MoReS3Se (space group No. 156), biaxial ε∥ = +2.4%, (0001) plane by PBE+D3(BJ) => V/N 18.2 Å^3/atom